According to r2SCAN+rVV10, a C atom (in CO; bonded to O, and to 3 Mo of the surface; one of 2 alike) of the adsorbed product of the step W(CO)5* → W(CO)4* + CO* (earlier: W(CO)6 dissociates at its bond to CO) on pristine Mo(110) (coverage 0.89 per nm²) (remark: the product may have lower forms) has a r(C-O) of 1.26 Å, a shortest adsorbate–surface C–Mo distance of 1.95 Å, a max. C-Mo bond length (adsorbate-substrate) of 2.34 Å and a z − z(top heavy atom of the adsorbate-free surface) of 1.4 Å. According to HSE06 at r2SCAN's lattice, the Na_i–C_Si center in alpha-quartz SiO2 (charge 0, C1 symmetry) has a d_min(C–O) at the defect of 1.320 Å. At the HSE06 at r2SCAN's lattice level, C on O's site next to F on O's site in monoclinic HfO2 (P21/c) (charge +2, at a 3-fold site of O, C1 symmetry) shows a length of the defect's C-O bond of 1.448 Å and a ⟨d(F–Hf)⟩ over 3 Hf neighbors of the defect F of 2.205 Å. At the r2SCAN+rVV10 level, a C atom (in CO; bonded to O, and to O of the surface) of reacted dicobalt hexacarbonyl tert-butylacetylene (split into C10H10Co2O4 (on Ir), CO (on Ir and O) and CO2 (with O from the slab, with no bond to the surface)) on Ir(111) with a quarter monolayer of O adsorbed at fcc hollows in a (2×2) pattern (coverage 0.98 per nm²) (remark: other products may be lower) shows a r(C-O) of 1.16 Å, a bond length between adsorbate C and surface O of 1.16 Å and a z − z(top heavy atom of the adsorbate-free surface) of 2.4 Å. According to r2SCAN+rVV10, a C atom (bonded to O and Ru, and to Cu of the surface; one of 2 alike) of intact adsorbed tricarbonyl(1,3-cyclohexadiene)ruthenium on pristine Cu(111) (coverage 1.14 per nm²) (remark: at best metastable, as a reacted form is lower) has a r(C-O) of 1.17 Å, a r(C-Ru) of 2.15 Å, a bond length between adsorbate C and surface Cu of 1.94 Å and a z − z(top heavy atom of the adsorbate-free surface) of 1.9 Å. According to r²SCAN, the C_i defect in beta-Ga2O3 (C2/m) (charge 0, at a 3-fold site of O, C1 symmetry) has a length of the defect's C-O bond of 1.255 Å and a total spin magnetic moment of 0 μB. At the r2SCAN+rVV10 level, a C atom (bonded to O and Co) of intact adsorbed Co(CO)3(NO) on bare RuAl(110) surface (coverage 1.00 per nm²) (remark: at best metastable, as a reacted form is lower) shows a r(C-O) of 1.14 Å, a r(C-Co) of 1.77 Å and a z − z(top heavy atom of the adsorbate-free surface) of 3.5 Å.